First-principles data

Within optB88-vdW//rev-vdW-DF2, the reaction Ir(acac)3* → Ir(acac)2* + acac* on Ir(111) precovered with 1.2 acac per nm² (1.61 nm² cell, acac: acetylacetonate) (remark: the same calculation in rev-vdW-DF2 missed its lab check on clean surfaces' barriers; the barrier may be far too high, as the path may not begin at the reactant's lowest pose; the clean surface was searched harder than the layer; DFT didn't follow the whole path; the clean surface's value is doubtful) is found to have a ΔEa,app (covered − clean), with gas-phase reference states of 0.37 eV.

the reaction Rh(acac)(CO)2* + O* → Rh(CH3C(O)CHC(CH2)O)(CO)2* + OH* on Rh(111) precovered with 5.1 O per nm² (1.57 nm² cell, acac: acetylacetonate) was studied in optB88-vdW//rev-vdW-DF2 (remark: the same calculation in rev-vdW-DF2 missed its lab check on clean surfaces' barriers; the clean surface's cell may differ in width), where its ΔEa,app (covered − clean), with gas-phase reference states equals 1.30 eV.

the reaction MoCp(CO)2(NO)* → Mo(CO)2(NO)* + (Cp)* on Mo(110) precovered with 4.6 H per nm² (1.75 nm² cell) was studied in RPBE//rev-vdW-DF2 (remark: DFT didn't follow the whole path; the clean surface's value is doubtful), where its ΔEa,app (covered − clean), with gas-phase reference states equals 0.24 eV.

the reaction Ru(Me-amd)2(CO)2* → Ru(Me-amd)2(CO)* + CO* on Ru(0001) precovered with 10.1 H per nm² (1.59 nm² cell, Me-amd: N,N'-dimethylacetamidinate) was studied in RPBE//rev-vdW-DF2 (remark: the search may have missed a lower arrangement of the layer; it binds differently on the clean surface), where its ΔEa,app (covered − clean), with gas-phase reference states equals 0.48 eV.

Within rev-vdW-DF2, the reaction Ni(acac)2* → Ni(CH3C(O)CC(CH3)O)(acac)* + H* on Al/Ni-terminated NiAl(110) precovered with 1.8 acac per nm² (1.64 nm² cell, acac: acetylacetonate) (remark: this method missed its lab check on clean surfaces' barriers; it binds differently on the clean surface) is found to have a ΔEa,app (covered − clean), with gas-phase reference states of -0.67 eV.

SiH4(ads) → SiH3(ads) + H(ads) on MoSi2(112) (tetragonal, Si termination, O precoverage 7.3 nm⁻²) (1.24 nm² cell) was studied in optB88-vdW//rev-vdW-DF2 (remark: the same calculation in rev-vdW-DF2 missed its lab check on clean surfaces' barriers; the layer has a lower arrangement that the search missed; the surface itself rearranges; counts from the reactant's rearranged layer; may include a further rebuilding of the surface; it binds differently on the clean surface), where its ΔEa,app (covered − clean), with gas-phase reference states equals 0.06 eV.